Calculated properties

r2SCAN+rVV10 gives (cyclopentadienyl)tris(dimethylamido)zirconium adsorbed on a full inhibitor layer of aniline (bound by aniline → C6H6N* + ½ H2; 4.5 per nm²), less one molecule per cell, on TiN (100), bare (cell footprint 1.78 nm²) (remark: not checked against measurements) an energy change on adsorption of the intact molecule (negative if bound) of -0.78 eV.

transition-state theory on HSE06-D3(BJ)//r2SCAN+rVV10 predicts that the reaction O-[C4H12NSi]* + MoO2Cl2 → O-MoO2Cl* + [C4H12NSi]Cl at a full inhibitor layer of bis(dimethylamino)dimethylsilane (bound by SiMe2(NMe2)2 + H* → SiC4H12N* + C2H7N; 1.7 per nm²), less one molecule per cell, on amorphous HfO2 with 6.7 OH per nm² (1.19 nm² cell, gas at 10 Pa) (remark: not checked against measurements; one patch of a glass that a learned potential made; with estimated vibrations) has a log10 of the site-normalised net rate (s⁻¹) at 250 °C, parallel reactions not considered of -6.4, a log10 of the site-normalised net rate (s⁻¹) at 400 °C, parallel reactions not considered of -4.3 and a log10 of the site-normalised net rate (s⁻¹) at 550 °C, parallel reactions not considered of -3.7.